According to rev-vdW-DF2, Pt(CH3)2(CO)(ads) → Pt(CH3)(CO)(ads) + CH3(ads) on Pt(111) has a Pt-C distance in the transition state (breaking bond) of 2.23 Å, a magnitude of the transition state's imaginary frequency (rigid slab) of 232 cm-1, a net Bader charge on the adsorbate in the transition state of 0.04 e and a zero-point correction to the forward barrier of -0.06 eV.

At the DD-PBE0 on HSE06 geometries level, Ta on Ga's site in zinc-blende GaAs (F-43m) (charge +1, spin 1/2, about D2d symmetry, nucleus: Ga with 4 As at 2.44 to 2.48 Å, 4.05 Å from the atom with the most spin, mean of 8 alike) (remark: the isotropic part lacks core polarization) shows an isotropic ⁶⁹Ga hyperfine coupling a of 114 MHz and an axial ⁶⁹Ga hyperfine coupling b (A∥ = a + 2b) of 4.13 MHz.

At the DFT (r2SCAN) level, Sn at the Σ5 (310)/[001] symmetric tilt GB in body-centred cubic W (solute swapped for a W atom 1.2 Å from the plane of the boundary, one per 0.79 nm² of boundary area) (remark: this method missed its lab check) shows a segregation energy from a substitutional site in bulk W (negative if bound) of -0.94 eV.

At the PBEsol on r2SCAN geometries level, interstitially incorporated Si in amorphous Ni60Nb40 (relaxed from the largest voids, site-averaged) (remark: the same calculation in r2SCAN missed its lab check; a learned potential made the glass; single hops understate the barrier to diffusion) shows a barrier of the easiest single hop of 1.40 eV.

At the DFT (r2SCAN) level, a Ga atom (bonded to 4 O; 3.88 Å from the defect) at interstitial H (charge -1; as a hydroxyl; nearest metals Zn at 2.3 Å, Zn at 2.5 Å, Zn at 2.8 Å, Zn at 3.0 Å and Zn at 3.4 Å) in a-GaZnO (Ga:Zn = 1:5) (remark: such values missed their lab check; a learned potential made the glass; metals trap two of the electrons, and in HSE06 such forms are almost never as stable as charge +1; includes a lasting rearrangement of the glass) shows a quadrupole coupling C_Q of ⁷¹Ga of -6.3 MHz and a field-gradient asymmetry η of 0.86.

At the r2SCAN+rVV10 level, the reaction Si-O + NH3 → Si-NH2 + H-O of one molecule with one Si-O bond in amorphous SiO2 of low density (at one 1.61 Å bond picked as typical, with the attacked Si bonded to 4 O, and the leaving O to 2 Si at an angle of 146° to the bond) (remark: the glass is a bond-switching model; the starting state may be no true minimum) shows a zero-point correction to the energy of the molecule beside the bond before it reacts (relative to the free gas and the empty glass) of 0.04 eV.

According to r2SCAN+rVV10, a surface Al atom (bonded to 8 Al, and to O of the adsorbate; 0.2 Å above the adsorbate-free surface's top heavy atom; one of 2 alike) beside reacted RuO4 (split into O3Ru (on Al) and O (on Al)) on Al(111) (clean surface) (adsorbed at a surface density of 0.91 × 10¹⁴ per cm²) (remark: other products may be lower) has a shortest bond length Al-Al of 2.78 Å, a longest bond length Al-Al of 2.96 Å and a bond length Al-O (to the adsorbate) of 1.85 Å.

At the r2SCAN with half a core hole level, an O atom (of a hydroxyl; neighbours In at 2.19 Å (which has 5 O), In at 2.21 Å (6 O); H at 0.972 Å; 0.97 Å from the defect) at interstitial H (charge +1; as a hydroxyl; nearest metals In at 2.4 Å, In at 2.6 Å, Ga at 2.8 Å, In at 2.8 Å and In at 3.0 Å) in amorphous In-Ga oxide (In:Ga = 3:1) (1 eV broadening, energy scale calibrated to ZnO's measured peak) (remark: not checked against measurements; a learned potential made the glass; includes a lasting rearrangement of the glass) shows a peak cross-section of the O K-edge absorption (1st of 3 peaks) of 0.89 Mb, a peak cross-section of the O K-edge absorption (2nd of 3 peaks) of 1.13 Mb and a peak cross-section of the O K-edge absorption (3rd of 3 peaks) of 1.18 Mb.

At the TASK level, C on N's site with added H near the interface of Al2O3 on GaN(0001) (1.5 Å deep in GaN, interface 1, Ga-face (0001) GaN/Al2O3) (remark: one site in one model; one charge is only metastable; includes a wider rearrangement of the stack; its depth differs with its charge; the same calculation in HSE06 missed its lab check) shows a transition level above valence band of GaN (+4/0) of -0.29 eV and a transition level above valence band of GaN (+2/+1) of -1.70 eV.

According to DLPNO-CCSD(T)/CBS//B3LYP-D4 plus ωB97M-V/SMD solvation, the Si(SiH3)F2-H + ClO⁻ reaction (aqueous Si-H oxidation, cluster model of Si) (extra explicit H2O: 3, etchant: 1 mol/L, reaction type: multistep oxidation) (remark: this method missed its lab check; no saddle was found, so a constrained structure stands in for it) has a Gibbs energy of the first transition state relative to the separated reactants (Si-O forms, 25 °C) of 41.5 kJ/mol.

At the DD-r2SCAN level, N_{O} in ordered Hf0.5Zr0.5O2 (Pc) (O position, neighbour shell 2 Hf + 1 Zr averaging 2.11 Å, spin moment 1 μB at q = 0, 0 μB at q = -1, metastable at q = -1) (remark: one charge is never the lowest (negative U); the host also self-traps holes; such barriers missed their lab check, and real ones can be far lower) shows a Marcus capture barrier (hole capture at charge -1) of 0.42 eV.

At the PBEsol on HSE06 geometries level, the Ca_{Al}–Cu_{i} pair in sapphire (Al2O3) (charge +1, spin 1/2, about C1 symmetry, nucleus: Al with 6 O at 1.81 to 2.01 Å and 1 Cu at 2.23 Å, 2.23 Å from the atom with the most spin) (remark: the isotropic part lacks core polarization) shows an isotropic ²⁷Al hyperfine coupling a of -5.82 MHz and an axial ²⁷Al hyperfine coupling b (A∥ = a + 2b) of 0.77 MHz.

At the DFT (r2SCAN) level, the Cu-N pair (Cu on Ir's site and interstitial N) in Ir (Fm-3m) (108-site supercell, 3.20 Å apart, sharing 2 host neighbours, N beside 4 Ir) shows a change in the relaxation volume on pairing of 0.1 Å³, a largest displacement of a host atom of 0.24 Å, a Bader charge of Cu of 0.38 e, a shortest Cu-Ir distance of 2.71 Å, a displacement of Cu off the lattice site of 0.01 Å and a Bader charge of N of -0.85 e.

At the TASK level, interstitial C near the interface between nitrided SiO2 and the polar faces of 4H-SiC (0.6 Å into the amorphous SiO2 from interface 2, the C face, (000-1), of 4H-SiC against nitrided SiO2, bonded to 1 C + 3 Si at charge +2, bonded to 1 C + 2 Si at charge -4) (remark: one site in one model; a metastable level in HSE06; its depth differs with its charge; the same calculation in HSE06 missed its lab check) shows a transition level above valence band of 4H-SiC (+2/+1) of 0.34 eV.

According to ωB97X-D3(BJ), the bimolecular gas-phase exchange TiHI3 + SiH4 → TiH2I2 + SiH3I has a reaction entropy at 298 K and 1 bar of 27.0 J/(mol K) and a zero-point contribution to the reaction enthalpy of -2.9 kJ/mol.

At the harmonic transition-state theory on r2SCAN+rVV10//rev-vdW-DF2 level, H loss from SiH3Cl* to give SiH2Cl* and H* on the Si-terminated (110) facet of Mo3Si already carrying 17.7 F adatoms per nm² (1.35 nm² of surface per periodic cell) (remark: the same calculation in rev-vdW-DF2 missed its lab check on clean surfaces' barriers; the surface itself rearranges; the layer rearranges into a higher form than its reference, and a lower one may exist) shows a log10 of the forward rate constant in s⁻¹ (200 °C) of -24.0, a log10 of the forward rate constant in s⁻¹ (300 °C) of -17.9, a log10 of the forward rate constant in s⁻¹ (400 °C) of -13.6, a log10 of the backward rate constant in s⁻¹ (300 °C, per site at unit coverages) of -0.4 and a log10 of the reaction probability per collision from the gas (300 °C, if the layer doesn't block it) of -30.7.